We ran DD-RSH-CAM with spin-orbit coupling on MgHgO2 (space group R-3m) and found that its calculated excess of the smallest direct bandgap over the fundamental bandgap at the DD-RSH-CAM level is 0.51 eV.
We ran DD-RSH-CAM with spin-orbit coupling on trigonal barium copper tin sulfide (BaCu2SnS4) (space group P3121) and found that its calculated excess of the smallest direct bandgap over the fundamental bandgap at the DD-RSH-CAM level is 0.01 eV.